First-principles data

When Mg3Y2Sb4 (P-43m) is calculated with MACE-MPA-0 (machine-learned potential), the bulk modulus is 43 GPa. We ran GFN1-xTB (tight binding) on zinc-blende SiGe and found that its bulk modulus is 76 GPa. We ran PBE on BaCd2Sb2 (P-3m1) and found that its bulk modulus is 36 GPa. When ScInN2 (P4/mmm) is calculated with PBE, the bulk modulus is 177 GPa.